Calculated properties

crystal; space group; system; method; remark; result
AlCl₃ on clean Ta(110); -; coverage 0.81 per nm², reacted: split into Al (on Ta) and 3 × Cl (on Ta), 3 Al-Cl bonds opened; vdW-DF2; -; closest bonding distance of adsorbate Al to surface Ta 2.70 Å
reaction Ir(cyclo[CCH2CH2CHCHCH2CH2CH])(MeCp)* → Ir(MeCp)* + cyclo[CCH2CH2CHCHCH2CH2CH]* on Ir(211); -; -; RPBE//rev-vdW-DF2; this method puts whole depositions too far uphill; energy of reaction with all species adsorbed separately -0.90 eV
polar orthorhombic (Pca21) HfO2 with Ba on 9.38% of the cation sites and compensating vacancies on 4.69% of the O sites; -; stress-free, one quasi-random Hf29Ba3O61 cell, single domain, axis 1 the long one and 3 along the polarization as counted from fluorite; r2SCAN meta-GGA; "not checked against measurements; a more distorted form of the stress-free polar phase is lower"; "elastic constant C11 292 GPa; elastic constant C22 305 GPa; elastic constant C33 302 GPa; elastic constant C23 96 GPa; elastic constant C13 83 GPa; elastic constant C12 106 GPa"
CoSi₂; #225; free-standing (111) nanofilm (thickness 1.84 nm), 18 atomic layers, both faces Si-terminated and cut 0.77 Å above the next Co layer, with 8.2 H atoms/nm² adsorbed in an ordered layer on the top face, 300 K, current along [10-1], by projection on atomic spheres; r2SCAN meta-GGA; -; "fraction of the ballistic conductance carried by layer 6 from the top (Si) 1.5 %; fraction of the ballistic conductance carried by layer 7 from the top (Si) 1.5 %; fraction of the ballistic conductance carried by layer 8 from the top (Co) 12.9 %; fraction of the ballistic conductance carried by layer 9 from the top (Si) 1.8 %; fraction of the ballistic conductance carried by layer 10 from the top (Si) 1.7 %; fraction of the ballistic conductance carried by layer 11 from the top (Co) 15.0 %"
adsorbed SiH₃F on Mo(111); -; -; rev-vdW-DF2; "this method missed its lab check on binding energies; some starts fell apart, so it may be short-lived"; "G_ads (harmonic), 10 Pa, 200 °C -0.36 eV; G_ads (harmonic), 10 Pa, 300 °C -0.12 eV; G_ads (harmonic), 10 Pa, 400 °C 0.12 eV"
bare GaN(10-10); -; ordered monolayer of the thiol C18H38S (R-SH → RS* + H*, R = octadecyl, H* on a surface anion), 2.43 molecules per nm², 2 per cell; BEEF-vdW on rev-vdW-DF2 geometries; not checked against measurements; grafting energy per molecule from the vapour onto the ungrafted surface (favourable when negative) -3.62 eV
SiH3(NMe2) adsorbed on bare Cu(111); -; coverage 1.14 per nm², intact; r2SCAN+rVV10; -; "closest bonding distance of adsorbate Si to surface Cu 2.32 Å; closest bonding distance of adsorbate N to surface Cu 2.18 Å; closest bonding distance of adsorbate H to surface Cu 1.62 Å; largest change in Si-H bond length on adsorption 0.184 Å; largest change in Si-N bond length on adsorption 0.073 Å; largest change in C-N bond length on adsorption 0.022 Å"
InGaZnO₄ (amorphous, low density, 5.24 g/cm³); -; O atom (bonded to 2 Ga and 1 Zn at 1.77 to 1.94 Å), defect-free, quenched sample 1; r2SCAN with semicore states; "such values missed their lab check; a learned potential made the glass"; oxygen-17 quadrupolar coupling C_Q 4.82 MHz
two-atom system of uncharged Ge and Pt in free space; -; lowest electronic state found, relative to the separate atoms; scalar-relativistic r2SCAN; "not checked against measurements; lacks spin-orbit coupling, which matters here"; "V(r = 1 Å) 193.7 eV; V(r = 1.1 Å) 120.5 eV; V(r = 1.2 Å) 73.80 eV; V(r = 1.3 Å) 43.92 eV; V(r = 1.4 Å) 25.03 eV; V(r = 1.5 Å) 13.04 eV"
e + NbOBr → O + NbBr+ + 2e (dissociative ionization, gas phase); -; -; r2SCAN-D4//ωB97X-D3(BJ); not checked against measurements; thermodynamic energy threshold E_thr at 0 K 14.75 eV
amorphous HfO2 between TiN(001) electrodes with 5.2 more O per nm²; -; "N atom (bonded to 1 C at 1.32 Å, 2 Ti at 2.05 to 2.10 Å and 1 Hf at 2.28 Å; bonded to the added C; 1.2 Å outside the electrode's outer plane) at interstitial C (in the electrode's outer plane) in a stack"; r2SCAN ΔSCF; "atoms' shifts narrowly missed their lab check; one small model of the interface; the stack has a lower, rebuilt form; includes a wider rearrangement of the stack; atoms move off their sites"; ΔBE (N 1s, same atom, with defect minus without) 0.51 eV
gaseous V(SiH3)Cl3; -; name: trichloro(silyl)vanadium; CCSD(T)//ωB97X-D3(BJ); "not checked against measurements; a large triples correction"; ionization energy without geometry relaxation 8.62 eV
HBr on substrate-free graphene; -; coverage 0.77 per nm², intact; r2SCAN+rVV10; -; "shortest nonbonded distance from H of the adsorbed species to C of the substrate surface 2.46 Å; largest change in Br-H bond length on adsorption 0.006 Å"
initially bare TiN(100) with 5.6 N per nm² removed and 3 F put in place of each; -; 0.71 nm² cell; r2SCAN+rVV10; a rebuilt layer, which a real surface needn't reach; "electron work function 5.75 eV; modification-induced work function change, ΔΦ 2.95 eV"
Ge(110) with a monolayer of H (one on each outermost Ge atom); -; etch step (*Ge)(*GeH)2GeH + H2O(g) + H2O(g) → (*Ge)(*GeH)2Ge(OH) + H2(g) + H2O(g) (H2O replacing H, with a second H2O as the proton's relay), 1.36 nm² cell; r2SCAN+rVV10; this method missed its lab check on barriers; "E(TS) − E(adsorbed reactants) 1.61 eV; TS energy relative to isolated reactants 1.08 eV; reverse activation energy relative to the adsorbed products 1.55 eV"
hexagonal La₂O₃; #164; substitutional Al on the La site, charge -1, spin 1/2, about Cs symmetry, nucleus: La with 7 O at 2.34 to 2.77 Å, 4.09 Å from the atom with the most spin, mean of 2 alike; r2SCAN on HSE06 geometries; the cell is far too small for this state; ∫(ρ↑ − ρ↓) dV over the atom's Voronoi cell 0.005 electrons